First-principles data

gaseous ReO2Me, name: methyldioxorhenium by binary-encounter-Bethe (BEB) theory on G0W0 levels//ωB97X-D3(BJ) (remark: not checked against measurements) => total electron-impact ionization cross section at 70 eV 11.1 Å², total electron-impact ionization cross section at 100 eV 11.1 Å², total electron-impact ionization cross section at 200 eV 9.18 Å², total electron-impact ionization cross section at 500 eV 5.59 Å², total electron-impact ionization cross section at 1000 eV 3.44 Å²
the gas-phase protolysis Sc(OH)Br2 + H2O → Sc(OH)2Br + HBr by PW6B95-D3(BJ)//ωB97X-D3(BJ) (remark: the same calculation in ωB97M-V missed its lab check on transition metals' reaction enthalpies) => reaction enthalpy at 298 K 37.6 kJ/mol